HSE06 on r2SCAN geometries gives a Zn atom (bonded to 5 O; 3.70 Å from the defect) at interstitial H (charge +1; as a hydroxyl; nearest metals Ga at 2.6 Å, Ga at 2.6 Å, In at 2.7 Å, Zn at 2.8 Å and Ga at 2.8 Å) in non-crystalline In–Ga–Zn oxide with [In]:[Ga]:[Zn] = 2:3:1 (remark: such values missed their lab check; a learned potential made the glass; includes a lasting rearrangement of the glass) a ⁶⁷Zn NQCC (C_Q) of 18.5 MHz.
rev-vdW-DF2 gives the reaction Mo((CH3)3CN)2(N(CH3)2)* → Mo((CH3)3CN)(N(CH3)2)* + (CH3)3CN* on Mo/Si-terminated tetragonal MoSi2(110) (remark: this method missed its lab check; the saddle has no imaginary mode on a rigid slab) an activation energy from the adsorbed reactant of 0.69 eV.
a mean-field microkinetic model on r2SCAN+rVV10//rev-vdW-DF2 (worse than guessing on published processes) gives [RhCl(PF3)2]2 + HI + H2 thermal ALD of Rh on an Rh(111) substrate, reactants dosed in the order listed (doses: 10 Pa for 2 s then 100 Pa for 10 s then 100 Pa for 10 s, with 5 s purges) (remark: this model missed its lab check; the slab's lower magnetic state isn't used; self-limited growth, with solid Rh2P favoured; not yet steady) a net per-cycle Rh growth at 400 °C of 1.7 atoms/nm².
transition-state theory on r2SCAN+rVV10 with PBEsol's prefactor predicts that an isolated H adatom on Pd(100) (remark: this method missed its lab check on barriers; the slab's magnetism may be an artefact; only a scale, as the barrier is under 3 kT) has a single-path hopping rate in the most favourable direction at 25 °C of 5.7e+10 s⁻¹, a single-path hopping rate in the most favourable direction at 100 °C of 1.3e+11 s⁻¹, a single-path hopping rate in the most favourable direction at 250 °C of 3.1e+11 s⁻¹ and a single-path hopping rate in the most favourable direction at 400 °C of 4.8e+11 s⁻¹.